Simulation summary

We ran GW (G₀W₀@LDA) on HfZrO$_4$ [Cmmm] (at a pressure of 4 GPa) and found that its calculated E$_g$ is 5.5 eV.

When GeHfO3 [Pm-3m] is calculated with r2SCAN, the volume is 14 Å³ per atom.

We ran PBEsol on MgHg$_3$O$_4$ [Pm] and found that its calculated E$_g$ is 0.0 eV.

When TaVSi$_2$ [R-3m] is calculated with r2SCAN (remark: doubtful: it includes the strain energy of another functional's geometry), the enthalpy of formation is 0.0 eV atom⁻¹.

We ran HSE06@PBE on WO$_2$ [R3m] and found that its calculated min. direct gap is 2.158 eV.

We ran revPBE+D3(BJ) on RbNaO [P4/nmm] and found that its calculated min. direct gap is 1.081 eV.

We ran r2SCAN on Mn$_2$HgTe$_3$ [I-4m2] (magnetic ordering: ferromagnetic) and found that its largest single-site spin moment (m$_{max}$) is 4.444 Bohr magnetons.

We ran PBEsol on Pd$_2$Si [P6$_3$/mmc] (at a pressure of 6 GPa) and found that its mean density of states in a window of roughly ±0.2 eV centred on E$_F$ is 0.442 states/eV per atom.

When Ga3P2As [I-4m2] is calculated with PBEsol, the calculated min. direct gap is 1.275 eV.

When SnGe4SeTe4 [Cm] (-3% biaxial strain in the (100) plane, other dimensions held) is calculated with r2SCAN+rVV10, the average nearest-neighbor distance is 2.784 Å, the distance from germanium to the closest atom in its first coordination shell is 2.783 Å and the largest Ge–ligand distance in the first coordination shell is 3.044 Å.

We ran HSE06@PBE on Y4S5O [Cm] and found that its calculated E$_g$ is 3.0 eV.

When Mn$_3$FeP$_8$ [P2/m] is calculated with PBE, the calculated gap between occupied and unoccupied bands at the sampled k-points (may overestimate the band gap, reported as 0 below 0.1 eV) is 0.00 eV.

When ScInN$_2$ [P4/mmm] (+2.4% [110] uniaxial strain) is calculated with PBE (remark: without LO-TO splitting), the ω$_{max}$(Γ) is 505 1/cm.

When ZrTiO$_4$ [Pc] (-3.6% biaxial (010) strain at constant perpendicular cell length) is calculated with LDA, the average nearest-neighbor distance is 1.868 Å, the distance from zirconium to the closest atom in its first coordination shell is 2.002 Å and the largest Zr–ligand distance in the first coordination shell is 2.128 Å.

When Zr$_3$PtS$_8$ [R-3m] (-3% biaxial (11-20) strain at constant perpendicular cell length) is calculated with r2SCAN, the harmonic mean of the directional hole effective masses is 0.539 m_e.

We ran PET-OMat-S (machine-learned potential) on Pb$_3$Ge$_2$Se$_5$ [R-3m] (at a pressure of 1.5 GPa) and found that its volume is 26 Å³ per atom.

When monoclinic InSe is calculated with LDA (VWN), the calculated min. direct gap is 0.887 eV. Experimentally, InSe (layered) has a smallest direct gap of 1.42 eV (optical).

When Zn2SSe [P-4m2] is calculated with PBE, the arithmetic mean of the Voigt and Reuss shear moduli is 30.02 GPa, the Hill-averaged Young's modulus is 77.83 GPa, the elastic stiffness c11 is 112.0 GPa, the elastic stiffness c12 is 28.72 GPa and the elastic stiffness c13 is 50.83 GPa.

We ran vdW-DF-cx on BaPbPI [Pmm2] and found that its volume is 46 Å³ per atom.

We ran HSE06 on cuprite-type Ag$_2$O and found that its calculated min. direct gap is 1.120 eV. In the lab, Ag2O (Pn-3m) shows a band gap of 1.35 eV (approximate).

We ran r2SCAN+rVV10 on Ge$_2$BiSbSe$_5$ [R3m] (remark: doubtful: it includes the strain energy of another functional's geometry) and found that its enthalpy of formation is -0.3 eV atom⁻¹.

When β-NaFeO2-type MgSiN$_2$ (under biaxial strain of -0.5% in the (010) plane) is calculated with PBE, the largest N–ligand distance in the first coordination shell is 1.768 Å and the out-of-plane strain ε$_⊥$ for the (010) orientation is 0.422 %.

We ran rev-vdW-DF2 on Ge$_2$As$_2$Te$_5$ [P-3m1] and found that its volume is 28 Å³ per atom.

We ran rev-vdW-DF2 on RuO$_4$ [C2/c] and found that its electron band mass is 2.45 m_e.